{"formula": "Si: silicon with 1 C, 1 O and 1 H added, in charge state −1, structure eaf86b", "xc": "PBEsol", "energy relative to the starting structure [eV]": -2.34}
{"formula": "HfO2: polar orthorhombic HfO2 with 1 N, 1 Ti and 1 H added, and 1 Hf and 2 O removed, in charge state +2, structure c68c54", "xc": "PBEsol", "energy relative to the starting structure [eV]": -0.69}